crystal & system & functional & remark & result \\
\hline
a free-standing (011) film of 8 cation layers cut from polar orthorhombic (Pca21) Hf0.5Zr0.5O2 & polar axis c, Hf and Zr in alternate planes, with 3 × (O added as a peroxide) on each face per 37 Å² cell & r2SCAN+rVV10 & not checked against measurements & avg. O bond length (O CN = 3, positive polar face) 2.07 Å; mean net Bader charge of O coordinated to 3 metal atoms at the positive polar face -1.30 e; mean bond length of peroxide O bound to 1 cation (at the polarization's positive face) 2.02 Å; mean Bader charge of peroxide O bound to 1 cation (at the polarization's positive face) -0.52 e; mean bond length of peroxide O bound to 2 cations (at the polarization's positive face) 2.25 Å; mean Bader charge of peroxide O bound to 2 cations (at the polarization's positive face) -0.69 e \\
free-standing (111) slab of cubic (Fm-3m) ZrO2 with 5 cation layers & with 2 H2O taken up on each face per 45 Å² cell & r2SCAN+rVV10 & not checked against measurements; the film left that phase as it relaxed, and what it became depends on the search & mean bond distance from surface O to its 3 nearest-neighbor cations 2.14 Å; Bader partial charge averaged over surface oxygen atoms bridging 3 cations -1.33 e; mean bond distance from surface O to its 4 nearest-neighbor cations 2.26 Å; Bader partial charge averaged over surface oxygen atoms bridging 4 cations -1.35 e; mean cation–OH bond distance for 1-fold coordinated OH at the surface 2.01 Å; average net charge from Bader analysis of surface OH coordinated to 1 metal center -0.65 e \\